According to HSE06 with spin–orbit coupling, a Ge/Si1−xGex (x = 0.0625) heterostructure, strained to Si0.75Ge0.25 (001) has a conduction band offset Ec(second layer) − Ec(first layer) of -0.503 eV, a valence band offset Ev(first layer) − Ev(second layer) of 0.897 eV, a calculated bandgap of the first layer of 0.583 eV and a calculated bandgap of the second layer of 0.978 eV.
According to r²SCAN+rVV10 with HSE06 band edges, F-43m CdS(111)B on F-43m AlAs(111)A, fit 3 has a valence band offset Ev(film) − Ev(substrate) of -0.815 eV and a conduction band offset Ec(film) − Ec(substrate) of -0.684 eV.
At the HSE06 with spin–orbit coupling level, a ZnxMg1−xSe (x = 0.9375)/InxAl1−xP (x = 0.125) heterostructure, strained to GaAs0.4375P0.5625 (110) shows a valence band offset Ev(first layer) − Ev(second layer) of 0.00370 eV, a calculated bandgap of the first layer of 2.37 eV and a calculated bandgap of the second layer of 2.21 eV.
According to r²SCAN+rVV10 with HSE06 band edges, Pna21 ZnGeN2(010) on P31c Si3N4(10-10) has a valence band offset Ev(film) − Ev(substrate) of -0.358 eV and a conduction band offset Ec(film) − Ec(substrate) of -3.24 eV.
At the r²SCAN+rVV10 level, Mo (111) on top of GeSe (100) shows a d_min (film–substrate) of 2.43 Å and a dipole potential step across the interface of -0.102 eV.
At the r²SCAN level, K2NiF4-type barium orthostannate shows a r2SCAN electronic dielectric constant of 3.99.
According to r²SCAN+rVV10 with HSE06 band edges, Au (111) on a cubic CuI (111)A substrate, fit 3 (remark: this method failed a lab check: a barrier's change between two metals on one substrate) has a barrier height ΦBn of 1.85 eV and a barrier height ΦBp of 0.703 eV.
According to r²SCAN, Ga2Zn3V8TaC4 (P-6m2) has a volumetric mass density of 7.27 g cm⁻³, a signed distance to the hull of all other phases (positive above) of 57 meV/atom, a cohesive energy per atom of 5.20 eV atom⁻¹ and a density of states at the Fermi energy of 0.59 per eV per atom.
At the r²SCAN+rVV10 level, Pm-3n Nb3Sn(100) on Fm-3m SrO(100) shows a d_min (film–substrate) of 2.03 Å and a dipole potential step across the interface of 2.50 eV.
According to r²SCAN with HSE06 band edges, CdS (0001) with a Ti5Ge3 overlayer (remark: this method failed a lab check: a barrier's change between two contacts on one III–V crystal; this method failed a lab check: a barrier's change between two nitrides or other such compounds on Si or Ge) has a barrier height ΦBn of -0.455 eV and a barrier height ΦBp of 2.62 eV.
At the r²SCAN+rVV10 with HSE06 band edges level, K3OI (100) covered by CaF2 (110), fit 2 shows a valence band offset Ev(film) − Ev(substrate) of -5.05 eV and a conduction band offset Ec(film) − Ec(substrate) of 2.08 eV.
At the r²SCAN level, Cr3VTa2 (P63/mmc) shows a volumetric mass density of 11.24 g cm⁻³, a cohesive energy per atom of 5.18 eV atom⁻¹ and a density of states at the Fermi energy of 0.577 per eV per atom.
At the r²SCAN+rVV10 with HSE06 band edges level, BaMg2As2 (0001) covered by Li2Te (111) shows a valence band offset Ev(film) − Ev(substrate) of -0.978 eV and a conduction band offset Ec(film) − Ec(substrate) of 0.369 eV.
According to r²SCAN+rVV10 with HSE06 band edges, SnO2 (101) covered by BaGeO3 (001) has a valence band offset Ev(film) − Ev(substrate) of -0.738 eV and a conduction band offset Ec(film) − Ec(substrate) of 1.91 eV.
According to HSE06 with spin–orbit coupling, an In0.375Ga0.625As0.875Sb0.125/Al0.6875Ga0.3125As0.5Sb0.5 heterostructure, strained to InP (001) has a conduction band offset Ec(second layer) − Ec(first layer) of 0.975 eV, a valence band offset Ev(first layer) − Ev(second layer) of 0.0851 eV, a calculated bandgap of the first layer of 0.502 eV and a calculated bandgap of the second layer of 1.56 eV.
At the r²SCAN+rVV10 with HSE06 band edges level, MgB9N (0001) covered by Si2N2O (100) shows a valence band offset Ev(film) − Ev(substrate) of -2.00 eV and a conduction band offset Ec(film) − Ec(substrate) of 2.30 eV.